First-principles data

With r²SCAN+rVV10, we obtain for the reaction O-H* + Hf(NMe2)4 → O-Hf(NMe2)3* + HNMe2 (Hf(NMe2)4 = tetrakis(dimethylamido)hafnium) at a full inhibitor layer of butylphosphonic acid (bound by BuPO3H2 + OH* → PC4H10O3* + H2O; 3.4 per nm²) on OH-terminated amorphous SiO₂ (4.1 OH nm⁻²) (lateral cell area: 1.45 nm²) (remark: not checked against measurements; from a constrained structure, not a true saddle; one patch of a glass that a learned potential made; the slab has a lower form) an apparent activation energy relative to the separated reactants of 3.81 eV and an activation energy from the adsorbed state of 4.60 eV. Calculations on the reaction Ru(tmm)(CO)3 → Ru(tmm)(CO)2* + CO* (Ru(tmm)(CO)3 = tricarbonyl(trimethylenemethane)ruthenium) at a full inhibitor layer of butylphosphonic acid (bound by BuPO3H2 → PC4H10O3* + ½ H2; 5.9 per nm²), less one molecule per cell, on bare Mo(110) (1.54 nm² cell) with rev-vdW-DF2//r²SCAN+rVV10 (remark: not checked against measurements; a structure isn't fully relaxed; from a constrained structure, not a true saddle; the inhibitors move aside, over an unknown barrier; the reference layer relaxed to a lower form) yield an apparent activation energy relative to the separated reactants of 6.99 eV, an activation energy from the adsorbed state of 7.33 eV and a TS energy on the inhibited surface relative to that on the uninhibited surface, each at its best site of 11.75 eV. With r²SCAN+rVV10, we obtain for the reaction [C2H3O2]* + HfCpCl3 → Cl* + [C2H3O2]Hf(C5H5)Cl2* (HfCpCl3 = trichloro(cyclopentadienyl)hafnium) at a full inhibitor layer of acetic acid (bound by AcOH → C2H3O2* + ½ H2; 7.4 per nm²) on bare W(110) slab (lateral cell area: 1.48 nm²) (remark: not checked against measurements; from a constrained structure, not a true saddle) an apparent activation energy relative to the separated reactants of 3.90 eV and an activation energy from the adsorbed state of 4.48 eV. With r²SCAN+rVV10, we obtain for the reaction [C4H7O]* + Ru(tmm)(CO)3 → [C4H7O]Ru(tmm)(CO)2* + CO (Ru(tmm)(CO)3 = tricarbonyl(trimethylenemethane)ruthenium) at a full inhibitor layer of butanal (bound by butanal → C4H7O* + ½ H2; 3.8 per nm²) on bare Ru(0001) slab (lateral cell area: 1.57 nm²) (remark: not checked against measurements; from a constrained structure, not a true saddle) an apparent activation energy relative to the separated reactants of 1.73 eV and an activation energy from the adsorbed state of 2.34 eV. Calculations on the reaction MoCl5 → MoCl4* + Cl* at a full inhibitor layer of acetylacetone (enol) (bound by Hacac + OH* → C5H7O2* + H2O; 3.3 per nm²), less one molecule per cell, on OH-terminated amorphous HfO₂ (6.7 OH nm⁻²) (lateral cell area: 1.19 nm²) with optB88-vdW//r²SCAN+rVV10 (remark: not checked against measurements; one patch of a glass that a learned potential made; the top may be a constrained point on the way into the layer) yield an apparent activation energy relative to the separated reactants of -0.32 eV and a TS energy on the inhibited surface relative to that on the uninhibited surface, each at its best site of 2.04 eV. Calculations on the reaction [C2H5S]* + MoO2Cl2 → Cl* + [C2H5S]MoO2Cl at a full inhibitor layer of ethanethiol (bound by EtSH + OH* → C2H5S* + H2O; 4.5 per nm²), less one molecule per cell, on OH-terminated amorphous Al₂O₃ (7.2 OH nm⁻²) (lateral cell area: 1.11 nm²) with rev-vdW-DF2//r²SCAN+rVV10 (remark: not checked against measurements; one patch of a glass that a learned potential made; the slab has a lower form) yield an apparent activation energy relative to the separated reactants of -0.47 eV, an activation energy from the adsorbed state of 0.51 eV, a ΔE, separated reactants → adsorbed products of -1.02 eV and a reaction energy between isolated reactants and isolated products of -0.31 eV. Calculations on the reaction Hf-O + H2 → Hf-H + H-O of one molecule with one Hf-O bond in non-crystalline HfSiO₄ (attack at the Hf of one HfO6 unit, on a typical 2.24 Å bond whose leaving O is linked to 1 Si and 2 Hf at 104° and 127° to it) with r²SCAN on r²SCAN+rVV10 geometries (remark: barely checked against measurements; a learned potential made the glass; probably about 0.2 eV too low, to judge by coupled cluster on molecules; the search is unsure in glasses with a metal; the attacked bond doesn't fully break) yield a reaction barrier measured from the free molecule and the empty glass of 2.21 eV and a transition-state energy above the molecule's lowest state beside the bond of 2.17 eV. With r²SCAN+rVV10, we obtain for the reaction Hf(NMe2)4 → Hf(NMe2)3* + NMe2* (Hf(NMe2)4 = tetrakis(dimethylamido)hafnium) at a full inhibitor layer of methanethiol (bound by MeSH → CH3S* + ½ H2; 6.1 per nm²), less one molecule per cell, on bare Cu(111) slab (lateral cell area: 1.48 nm²) (remark: not checked against measurements; the inhibitors move aside, over an unknown barrier) an apparent activation energy relative to the separated reactants of -0.14 eV, an activation energy from the adsorbed state of 0.65 eV and a ΔE, separated reactants → adsorbed products of -0.32 eV. With r²SCAN on r²SCAN+rVV10 geometries, we obtain for the reaction La-O + H2O → La-OH + H-O of one molecule with one La-O bond in non-crystalline La₂Si₂O₇ (3 typical bonds, averaged) (remark: barely checked against measurements; a learned potential made the glass; probably about 0.2 eV too low, to judge by coupled cluster on molecules; the search is unsure in glasses with a metal; many such bonds gave no path; at some sites the attacked bond doesn't fully break; at some sites a higher saddle may lie on the way) a reaction barrier measured from the free molecule and the empty glass of 0.47 eV. With ωB97M-V//r²SCAN+rVV10, we obtain for the reaction [C5H7O2]* + Hf(OtBu)4 → OtBu* + [C5H7O2]Hf(OtBu)3 (Hf(OtBu)4 = tetrakis(tert-butoxo)hafnium) at a full inhibitor layer of acetylacetone (enol) (bound by Hacac + NH2* → C5H7O2* + NH3; 3.4 per nm²), less one molecule per cell, on amorphous Si3N4 with 4.3 NH2 and 4.3 NH per nm² (1.16 nm² cell) (remark: not checked against measurements; from a constrained structure, not a true saddle; its edge-sharing tetrahedra may be unusually reactive; one patch of a glass that a learned potential made; the slab has a lower form) an apparent activation energy relative to the separated reactants of 3.30 eV. With ωB97M-V//r²SCAN+rVV10, we obtain for the reaction Ru(tmm)(CO)3 → Ru(tmm)(CO)2* + CO (Ru(tmm)(CO)3 = tricarbonyl(trimethylenemethane)ruthenium) at a full inhibitor layer of acetic acid (bound by AcOH + OH* → C2H3O2* + H2O; 4.1 per nm²), less one molecule per cell, on OH-terminated amorphous TiO₂ (4.1 OH nm⁻²) (lateral cell area: 1.46 nm²) (remark: not checked against measurements; from a constrained structure, not a true saddle; its electronic state is in doubt; one patch of a glass that a learned potential made) an apparent activation energy relative to the separated reactants of 0.98 eV and an activation energy from the adsorbed state of 1.81 eV. Calculations on the reaction HfCp(OMe)3 → Hf(C5H5)(OMe)2* + OMe* (HfCp(OMe)3 = (cyclopentadienyl)trimethoxohafnium) on a-WO₃ surface (4.1 OH nm⁻²) representing the native oxide of tungsten (lateral cell area: 1.46 nm²) with ωB97M-V//r²SCAN+rVV10 (remark: r2SCAN+rVV10 missed its lab check on barriers; a lower path may exist; one patch of a glass that a learned potential made; other bonds change too) yield an apparent activation energy relative to the separated reactants of -1.49 eV. With r²SCAN+rVV10, we obtain for the reaction Ge-O + H2 → Ge-H + H-O of one molecule with one Ge-O bond in non-crystalline GeO₂ (single 1.77 Å bond picked for low TS energy, attacked Ge 4-fold coordinated by O, leaving O 2-fold coordinated by Ge, bond angle at that O 116°) (remark: barely checked against measurements; a learned potential made the glass; probably about 0.2 eV too low, to judge by coupled cluster on molecules; reducing the cations instead may be far more favourable) a reaction barrier measured from the free molecule and the empty glass of 1.32 eV and a transition-state energy above the molecule's lowest state beside the bond of 1.42 eV. Calculations on the reaction Ru(tmm)(CO)3 → Ru(tmm)(CO)2* + CO (Ru(tmm)(CO)3 = tricarbonyl(trimethylenemethane)ruthenium) at a full inhibitor layer of butanethiol (bound by BuSH + OH* → C4H9S* + H2O; 3.1 per nm²), less one molecule per cell, on amorphous Ta2O5 with 4.7 OH per nm² (1.27 nm² cell) with HSE06-D3(BJ)//r²SCAN+rVV10 (remark: not checked against measurements; an unconfirmed saddle; one patch of a glass that a learned potential made; the slab has a lower form) yield an apparent activation energy relative to the separated reactants of 1.21 eV, an activation energy from the adsorbed state of 2.30 eV and a TS energy on the inhibited surface relative to that on the uninhibited surface, each at its best site of 0.56 eV. With optB88-vdW//r²SCAN+rVV10, we obtain for the reaction N-H* + MoO2Cl2 → N-MoOCl2(OH)* on NH-terminated TiN(111) (a full NH monolayer on the sites of the next N layer) (lateral cell area: 0.93 nm²) (remark: r2SCAN+rVV10 missed its lab check on barriers) an apparent activation energy relative to the separated reactants of -0.26 eV. Calculations on the reaction Hf(NMe2)4 → Hf(NMe2)3* + NMe2* (Hf(NMe2)4 = tetrakis(dimethylamido)hafnium) at a full inhibitor layer of butanethiol (bound by BuSH + OH* → C4H9S* + H2O; 4.1 per nm²), less one molecule per cell, on a-MoO₃ with 4.1 OH/nm² (Mo native oxide model) (lateral cell area: 1.46 nm²) with HSE06-D3(BJ)//r²SCAN+rVV10 (remark: not checked against measurements; from a constrained structure, not a true saddle; one patch of a glass that a learned potential made) yield an apparent activation energy relative to the separated reactants of -0.61 eV, an activation energy from the adsorbed state of 0.16 eV and a TS energy on the inhibited surface relative to that on the uninhibited surface, each at its best site of 0.20 eV.